Within DD-PBE0 on HSE06 geometries, K_Ga in GaN (charge 0, spin 1, about Cs symmetry, nucleus: K with 5 N at 2.35 to 3.05 Å, part of the defect, 2.35 Å from the atom with the most spin) (remark: the sign means little, as η is near 1) is found to have a quadrupole coupling eQVzz/h of ³⁹K of 4.48 MHz.